Ag2BiO3 [#34], point defect F(O), site 4c at 0.11 0.71 0.51 / r2SCAN with HSE06 band edges (remark: further charges may be stable) / E(-1/+1) - E_VBM 0.75 eV / E_CBM - E(-1/+1) 0.83 eV
MgSnN2 [I-42d], interstitial H / DD-RSH-CAM / E(0/+1) - E_VBM 2.55 eV / E_CBM - E(0/+1) 0.03 eV
Sr2FePtO6 [P21/c] / r2SCAN+U / magnetic polarization J 0.57 T / spin polarization ratio at the Fermi level -98 %
TlLaGeSe4 [#61], point defect Mg(La) / r2SCAN+rVV10 with HSE06 band edges / PL FWHM (300 K, electron capture, initial charge 0) 0.46 eV